DFT results

Q: What does DFT (PBEsol) give for tetragonal (P42/nmc) Hf0.25Zr0.75O2 with uncompensated vacancies on 4.69% of the O sites (stress-free, one quasi-random Zr24Hf8O61 cell) (remark: the same calculation in r2SCAN+rVV10 missed its lab check)?
A: The mean static permittivity (at fixed strain) is 58.1, the lowest principal static permittivity (at fixed strain) is 20.2, the middle principal static permittivity (at fixed strain) is 75.0 and the highest principal static permittivity (at fixed strain) is 79.1.

Task: estimate the r2SCAN+rVV10 with PBEsol's Born charges and ε∞ result for rutile-phase TiO2 containing 2 In and 2 Ta in place of Ti atoms per 8 formula units (lowest arrangement found, stress-free, space group Ima2, the ideal rutile cell's axes a ≤ b, single domain at 0 K and fixed strain) (remark: this method missed its lab check; undoped rutile TiO2 comes out much too soft).
Answer: mean static permittivity 102, static permittivity along a 107, static permittivity along b 107 and static permittivity along c 90.8

Task: estimate the DFT (PBEsol) result for a rutile TiO2/SnO2 (100) superlattice (1 and 3 cation planes in turn, stress-free, space group P2, the ideal rutile cell's axes, single domain at 0 K and fixed strain) (remark: the same calculation in r2SCAN+rVV10 missed its lab check; undoped rutile TiO2 comes out much too soft).
Answer: mean static permittivity 17.3, static permittivity normal to the layers 16.2, static permittivity along a 16.2, static permittivity along b 18.0 and static permittivity along c 17.8

Q: What does DFT-LDA give for a (110) superlattice of rock-salt MgO and BeO (7 and 1 cation planes in turn, stress-free, space group Pm, pseudocubic axes a ≤ b, single domain at 0 K and fixed strain) (remark: not checked against measurements; r2SCAN+rVV10 misses the rise in permittivity seen in real (Be,Mg)O films)?
A: The mean static permittivity is 9.34, the static permittivity normal to the layers is 8.89, the static permittivity along a is 9.16, the static permittivity along b is 9.16 and the static permittivity along c is 9.68.

Task: estimate the DFT-LDA result for perovskite-phase BaTiO3 with 2 tantalum substituted for titanium and 1 barium vacancy for every 8 formula units (most stable configuration found, fully relaxed cell, monoclinic Cm, pseudocubic a ≤ b ≤ c, monodomain, constant strain, T = 0 K) (remark: the same calculation in r2SCAN+rVV10 missed its lab check; the cell is polar, so this may be a frozen ferroelectric's response).
Answer: mean static permittivity 82.3, static permittivity along a 95.3, static permittivity along b 95.3 and static permittivity along c 56.5

Q: What does r2SCAN meta-GGA give for monoclinic P21/c ZrO2 doped with 6.25% Ce on the cation sites (εxx = εyy = +3% referred to the polar phase's (001) plane, this phase's own lowest-energy orientation, one SQS realization, Zr30Ce2O64) (remark: not checked against measurements)?
A: The mean static permittivity (at fixed strain) is 21.4, the static permittivity normal to the film (at fixed strain, with its long axis in the film's plane and its twofold axis in the film's plane) is 23.4, the mean optical permittivity is 4.95, the lowest principal static permittivity (at fixed strain) is 18.3, the middle principal static permittivity (at fixed strain) is 22.5 and the highest principal static permittivity (at fixed strain) is 23.5.

Q: What does r2SCAN meta-GGA give for O-deficient, B-doped monoclinic Hf0.5Zr0.5O2 (P21/c), 6.25% of cation sites holding B and 1.56% of O sites empty for charge neutrality (no applied stress, one SQS realization with cell contents Hf15Zr15B2O63)?
A: The mean static permittivity (at fixed strain) is 18.0, the lowest principal static permittivity (at fixed strain) is 15.5, the middle principal static permittivity (at fixed strain) is 18.6 and the highest principal static permittivity (at fixed strain) is 19.8.

Task: estimate the DFT (PBEsol) result for tetragonal (P42/nmc) ZrO2:Ga,F with Ga at a cation-site fraction of 3.12% and F at an anion-site fraction of 1.56% (no applied stress, one SQS realization with cell contents Zr31GaO63F) (remark: the same calculation in r2SCAN+rVV10 missed its lab check).
Answer: mean static permittivity (at fixed strain) 52.7, lowest principal static permittivity (at fixed strain) 19.5, middle principal static permittivity (at fixed strain) 67.7 and highest principal static permittivity (at fixed strain) 70.9

Q: What does r2SCAN meta-GGA give for tetragonal (P42/nmc) ZrO2:Gd with Gd at a cation-site fraction of 6.25% and compensating V_O at an O-site fraction of 1.56% (εxx = εyy = +1% referred to the polar phase's (001) plane, this phase's own lowest-energy orientation, one SQS realization, Zr30Gd2O63) (remark: the same calculation in r2SCAN+rVV10 missed its lab check; the tetragonal cell is distorted, and is tetragonal only on average; functionals disagree widely)?
A: The mean static permittivity (at fixed strain) is 42.4, the static permittivity normal to the film (at fixed strain, with its fourfold axis in the film's plane) is 43.8, the lowest principal static permittivity (at fixed strain) is 19.0, the middle principal static permittivity (at fixed strain) is 36.2 and the highest principal static permittivity (at fixed strain) is 71.9.

Q: What does DFT (PBEsol) give for monoclinic (P21/c) ZrO2 with Nb on 6.25% of the cation sites and N on 3.12% of the anion sites (stress-free, one quasi-random Zr30Nb2O62N2 cell)?
A: The mean static permittivity (at fixed strain) is 21.6, the lowest principal static permittivity (at fixed strain) is 17.2, the middle principal static permittivity (at fixed strain) is 23.1 and the highest principal static permittivity (at fixed strain) is 24.5.

Q: What does r2SCAN meta-GGA give for monoclinic (P21/c) HfO2 with Si on 6.25% of the cation sites and uncompensated vacancies on 1.56% of the O sites (stress-free, one quasi-random Hf30Si2O63 cell) (remark: not checked against measurements)?
A: The mean static permittivity (at fixed strain) is 17.7, the mean optical permittivity is 4.55, the lowest principal static permittivity (at fixed strain) is 15.0, the middle principal static permittivity (at fixed strain) is 18.0 and the highest principal static permittivity (at fixed strain) is 20.2.

Q: What does r2SCAN+rVV10 give for tetragonal (P42/nmc) HfO2 with Sc on 6.25% of the cation sites and compensating vacancies on 1.56% of the O sites (clamped to the polar phase's (001) plane at -3% biaxial strain, in its own lowest orientation, one quasi-random Hf30Sc2O63 cell) (remark: this method missed its lab check)?
A: The mean static permittivity (at fixed strain) is 44.7, the static permittivity normal to the film (at fixed strain, with its fourfold axis along the film's normal) is 17.5, the lowest principal static permittivity (at fixed strain) is 17.5, the middle principal static permittivity (at fixed strain) is 51.9 and the highest principal static permittivity (at fixed strain) is 64.8.

Q: What does DFT-LDA give for a cell of 16 MgO formula units in the NaCl structure with 4 Be substituting for Mg (one quasi-random cell, (001) film at +2% biaxial strain, space group P1, pseudocubic axes a ≤ b, single domain at 0 K and fixed strain) (remark: the same calculation in r2SCAN+rVV10 missed its lab check; r2SCAN+rVV10 misses the rise in permittivity seen in real (Be,Mg)O films)?
A: The mean static permittivity is 10.2, the static permittivity normal to the film is 8.88, the static permittivity along a is 10.7, the static permittivity along b is 11.1 and the static permittivity along c is 8.91.

Task: estimate the DFT (PBEsol) result for rutile TiO2 ((111) film strained 50% of the way to the lattice of WO2, space group C2/c, the ideal rutile cell's axes a ≤ b, single domain at 0 K and fixed strain) (remark: the same calculation in r2SCAN+rVV10 missed its lab check; undoped rutile TiO2 comes out much too soft).
Answer: mean static permittivity 184, static permittivity normal to the film 208, static permittivity along a 121, static permittivity along b 121 and static permittivity along c 312

Q: What does DFT-LDA give for the P42/nmc tetragonal modification of HfO2 (epitaxially strained to the (111) plane of the polar phase at -1% biaxial strain, in its own lowest-energy orientation) (remark: the same calculation in r2SCAN+rVV10 missed its lab check; functionals disagree widely)?
A: The mean static permittivity (at fixed strain) is 63.7, the static permittivity normal to the film (at fixed strain, with its fourfold axis at about 55° to the film's normal) is 91.5, the lowest principal static permittivity (at fixed strain) is 18.1, the middle principal static permittivity (at fixed strain) is 48.8 and the highest principal static permittivity (at fixed strain) is 124.3.

Task: estimate the r2SCAN meta-GGA result for tetragonal (P42/nmc) ZrO2:Sm with Sm at a cation-site fraction of 12.5% and compensating V_O at an O-site fraction of 3.12% (no applied stress, one SQS realization with cell contents Zr28Sm4O62) (remark: the same calculation in r2SCAN+rVV10 missed its lab check; the tetragonal cell is distorted, and is tetragonal only on average; the cell is held, and may deform if free).
Answer: mean static permittivity (at fixed strain) 39.2, lowest principal static permittivity (at fixed strain) 30.1, middle principal static permittivity (at fixed strain) 36.1 and highest principal static permittivity (at fixed strain) 51.4

Task: estimate the DFT (PBEsol) result for the anatase phase of TiO2 ((100) film at +0.5% biaxial strain, space group Imma, the ideal anatase cell's axes, single domain at 0 K and fixed strain) (remark: the same calculation in r2SCAN+rVV10 missed its lab check).
Answer: mean static permittivity 53.3, static permittivity normal to the film 59.7, static permittivity along a 59.7, static permittivity along b 70.1 and static permittivity along c 30.0

Q: What does DFT (PBEsol) give for polar Pca2₁ HfO2 with cation-site Sc and anion-site F fractions of 6.25% and 3.12% respectively (no applied stress, one SQS realization with cell contents Hf30Sc2O62F2)?
A: The mean static permittivity (at fixed strain) is 21.8, the static permittivity along the long axis a (at fixed strain) is 19.6, the static permittivity along b (at fixed strain) is 23.6 and the static permittivity along the polar axis c (at fixed strain) is 22.3.

Task: estimate the r2SCAN+rVV10 result for polar orthorhombic (Pca21) HfO2 with Gd on 6.25% of the cation sites and compensating vacancies on 1.56% of the O sites ((111) film at +3% biaxial strain, one quasi-random Hf30Gd2O63 cell) (remark: not checked against measurements).
Answer: mean static permittivity (at fixed strain) 27.2, static permittivity normal to the film (at fixed strain) 24.9, mean optical permittivity 4.66, static permittivity along the long axis a (at fixed strain) 20.7, static permittivity along b (at fixed strain) 28.3 and static permittivity along the polar axis c (at fixed strain) 32.6

Q: What does r2SCAN meta-GGA give for O-deficient, La-doped monoclinic HfO2 (P21/c), 6.25% of cation sites holding La and 1.56% of O sites empty for charge neutrality (εxx = εyy = -2% referred to the polar phase's (001) plane, this phase's own lowest-energy orientation, one SQS realization, Hf30La2O63) (remark: not checked against measurements)?
A: The mean static permittivity (at fixed strain) is 17.8, the static permittivity normal to the film (at fixed strain, with its long axis along the film's normal and its twofold axis in the film's plane) is 15.7, the mean optical permittivity is 4.58, the lowest principal static permittivity (at fixed strain) is 15.3, the middle principal static permittivity (at fixed strain) is 18.6 and the highest principal static permittivity (at fixed strain) is 19.4.

Task: estimate the r2SCAN+rVV10 result for tetragonal (P42/nmc) Hf0.5Zr0.5O2 co-doped with 6.25 at.% Ca and 6.25 at.% W (cation basis) (no applied stress, one SQS realization with cell contents Hf14Zr14Ca2W2O64) (remark: this method missed its lab check; the tetragonal cell is distorted, and is tetragonal only on average).
Answer: mean static permittivity (at fixed strain) 39.5, lowest principal static permittivity (at fixed strain) 21.4, middle principal static permittivity (at fixed strain) 42.4 and highest principal static permittivity (at fixed strain) 54.7

Task: estimate the r2SCAN+rVV10 result for polar orthorhombic (Pca21) Hf0.5Zr0.5O2 with Ba on 3.12% of the cation sites and compensating vacancies on 1.56% of the O sites ((111) film, εxx = εyy = +2%, single SQS cell (Zr16Hf15BaO63)) (remark: not checked against measurements).
Answer: mean static permittivity (at fixed strain) 25.7, static permittivity normal to the film (at fixed strain) 23.9, mean optical permittivity 4.86, static permittivity along the long axis a (at fixed strain) 21.8, static permittivity along b (at fixed strain) 27.1 and static permittivity along the polar axis c (at fixed strain) 28.0

Task: estimate the DFT (PBEsol) result for tetragonal (P42/nmc) Hf0.75Zr0.25O2 with uncompensated vacancies on 6.25% of the O sites (stress-free, one quasi-random Hf24Zr8O60 cell) (remark: the same calculation in r2SCAN+rVV10 missed its lab check; the tetragonal cell is distorted, and is tetragonal only on average; the cell is held, and may deform if free; the gap is narrow, which makes responses unsure; linear only in small fields; functionals disagree widely).
Answer: mean static permittivity (at fixed strain) 44.8, lowest principal static permittivity (at fixed strain) 21.3, middle principal static permittivity (at fixed strain) 50.3 and highest principal static permittivity (at fixed strain) 62.9

Task: estimate the DFT-LDA result for La,Ta-codoped polar orthorhombic ZrO2 (Pca2₁) with 6.25% La and 6.25% Ta on the cation sites ((001) film, εxx = εyy = -2%, single SQS cell (Zr28La2Ta2O64)) (remark: not checked against measurements).
Answer: mean static permittivity (at fixed strain) 25.8, static permittivity normal to the film (at fixed strain) 29.2, mean optical permittivity 5.54, static permittivity along the long axis a (at fixed strain) 21.2, static permittivity along b (at fixed strain) 27.2 and static permittivity along the polar axis c (at fixed strain) 29.2